With r²SCAN+rVV10, we obtain for Y4Te2SeS (P2/m) a density of states at the Fermi level of 0.31 per eV per atom.
Calculations on lanthanum nickel carbide (Amm2, No. 38) with DFT-r2SCAN yield a density of states at the Fermi level of 0.51 per eV per atom.